Computed values

crystal	space group	case	functional	surface energy γ [J/m²]
Sr2Ag3In	Cm	(20-1) surface	DFT-r2SCAN	0.55
chalcopyrite zinc germanium arsenide	-	(110) surface plane	DFT-r2SCAN	0.71
SnTe$_5$	P2/m	(111) surface plane	r2SCAN+rVV10	0.36
W$_6$Mo	R$\bar{3}$	(70$\bar{7}$1) surface plane	DFT-r2SCAN	3.63